DFT results

The etch step (*Ge)2(*GeH)Ge(OH) + H2O(g) → (*Ge)(*GeH)Ge(OH)2 + *GeH (H2O breaking the Ge-Ge back bond) on Ge(100)(2×1) with two H atoms per dimer (one on each Ge) (1.28 nm² cell) was studied in r2SCAN+rVV10 (remark: not checked against measurements), where its adsorption energy before reaction (negative if bound) equals -0.50 eV and its reaction energy (from the separated reactants to the product) equals 0.40 eV. Within HSE06-D3(BJ)//r2SCAN+rVV10 with a ωB97M-V cluster correction, the reaction Zn-O-H* + AlMe3 → Zn-O-AlMe2* + CH4 (next cycle's ligand exchange; following O-H* + ZnMe2 → O-ZnMe* + CH4 and then O-ZnMe* + H2O → O-Zn(OH)* + CH4; the grafted Zn is bonded to one O and one OH of the surface) on α-cristobalite SiO2(101) with 4.9 single silanols per nm² (1.63 nm² cell) (remark: not checked against measurements) is found to have an adsorption energy before reaction (negative if bound) of -1.85 eV, a reaction energy (from the separated reactants to the separated products) of -2.13 eV and a reaction energy (from the separated reactants to the adsorbed products, before desorption) of -2.04 eV. Within HSE06-D3(BJ)//r2SCAN+rVV10 with a ωB97M-V cluster correction, the etch step Cl2(g) → Cl (held as an anion, near the surface but with no covalent bond to it) + Cl (on its neighbour Si), with the surface's Si-Si parted (the first reaction of Cl2 near the Si-Si back bond of (*Si)2(*SiH)SiCl) on Si(100)-(2×1) passivated with one H per dimer atom (two per dimer) (1.18 nm² cell) (remark: not checked against measurements; a structure isn't fully relaxed) is found to have an adsorption energy before reaction (negative if bound) of -0.28 eV and a reaction energy (from the separated reactants to the product) of 0.44 eV. The etch step (*N)2(*NH)SiF + HCl(g) → (*N)(*NH)SiClF + *NH (HCl breaking the Si-N back bond (to *N)) on β-Si3N4(0001) with 6.0 NH2 and 6.0 NH per nm² (1.50 nm² cell) was studied in HSE06-D3(BJ)//r2SCAN+rVV10 (remark: not checked against measurements; a proton is already shared or passed in the adsorbed state), where its adsorption energy before reaction (negative if bound) equals -1.13 eV.